Computed values

## ordered Si0.5Ge0.2Sn0.3 [R3m], biaxially strained by -3% in the (0001) plane
GGA-PBEsol results
remark: doubtful
density of states within about 0.2 eV of the Fermi energy: 0.239 states/eV per atom
strain energy per atom: 18.80 meV/atom

## AuAg3I4 [P3m1], (0001) plane strained biaxially by -1.5%, remaining dimensions unchanged
GFN1-xTB (tight binding) results
average in-plane normal stress (+ tensile, − compressive): -0.350 GPa

## InBaNaP2 [P-4m2]
MS2 results
remark: doubtful
density of states within about 0.2 eV of the Fermi energy: 0.132 states/eV per atom

## ordered W0.5Mo0.5Se2 [Pmmn], uniaxial strain ∥ [010]: -0.5%
GFN1-xTB (tight binding) results
lowest Γ-point phonon frequency excluding acoustic modes (imaginary reported as negative): 21.25 cm-1

## Cu3Ba2LuO6 [P4/mmm], uniaxial strain ∥ [001]: +1.6%
PET-OMat-S (machine-learned potential) results
strain energy per atom: 1.118 meV/atom
axial stress under uniaxial loading (tensile positive): 1.504 GPa

## hcp Cu [P63/mmc], -2.4% biaxial strain in the (11-20) plane
GGA-PBEsol results
a-axis length: 2.497 angstrom
unit-cell parameter c: 4.020 angstrom
calculated density: 9.483 g/cm^3
mean nearest-neighbour distance: 2.476 angstrom
minimum first-shell distance around Cu: 2.476 angstrom
d_max from Cu to its first coordination shell: 2.595 angstrom
experiment: unstrained Cu (ccp, Fm-3m): density 8.94 g/cm³ (293 K)

## ordered Sn0.5Si0.5O2 [Cmmm], (001) plane strained biaxially by +1.5%, remaining dimensions unchanged
GGA-PBE results
mean nearest-neighbour distance: 1.874 angstrom
minimum first-shell distance around Sn: 2.047 angstrom
d_max from Sn to its first coordination shell: 2.144 angstrom

## TiYO3 [Pm-3m]
GGA-PBE results
density of states within about 0.2 eV of the Fermi energy: 0.374 states/eV per atom

## BiAuLi2 [F-43m]
WC results
density of states within about 0.2 eV of the Fermi energy: 0.127 states/eV per atom

## Sc2MgSe4, two-dimensional (2D) nanosheet
WC results
EA: 4.17 eV

## Cd4CBr4 [I4/mmm]
SevenNet-l3i5 (machine-learned potential) results
V/N: 22.8 Å3/atom

## ScSn2BiO6 [Imm2], at 6 GPa
MACE-MPA-0+D3(BJ) (machine-learned potential) results
V/N: 14.2 Å3/atom

## Zr4MoN5 [Immm]
GGA-PBEsol results
V/N: 11.4 Å3/atom

## SnTiO4 [C2]
GGA-PBEsol results
V/N: 23.6 Å3/atom

## wurtzite MgO [P6_3mc], +2.4% [0001] uniaxial strain, lateral dimensions fixed
r²SCAN results
computed electronic band gap: 4.17 eV
experiment: unstrained MgO (Fm-3m): band gap 7.83 eV

## In4BP5 [Cm], biaxially strained by +2% in the (001) plane
HSE06@PBE results
computed direct band gap: 1.257 eV

## ordered Mg0.2Zn0.8S [I-4m2]
PET-MAD-S 1.6 (machine-learned potential) results
lowest Γ-point phonon frequency excluding acoustic modes (imaginary reported as negative): 64.66 cm-1

## Zr2AsO [R-3m], at 7.5 GPa
GGA-PBEsol results
V/N: 15.0 Å3/atom

## SbNiSe3 [C2/m], at 4.5 GPa
LDA results
V/N: 19.9 Å3/atom

## NiPtCo [P3m1]
EAM (force field) results
V/N: 12.2 Å3/atom

## SbB5P6 [Amm2]
GFN1-xTB (tight binding) results
computed electronic band gap: 0.00 eV

## double perovskite WZnSr2O6 [P2_1/c], +1.5% [010] uniaxial strain, lateral dimensions fixed
GGA-PBEsol results
strain energy per atom: 1.583 meV/atom
axial stress under uniaxial loading (tensile positive): 3.032 GPa

## InAl4P2As3 [R3m], -1% uniaxial strain along [0001]
GFN1-xTB (tight binding) results
strain energy per atom: 0.641 meV/atom
axial stress under uniaxial loading (tensile positive): -0.951 GPa

## Ni2PdRuGe4 [Pm], biaxially strained by -2.25% in the (001) plane
PET-OMat-S (machine-learned potential) results
V/N: 14.5 Å3/atom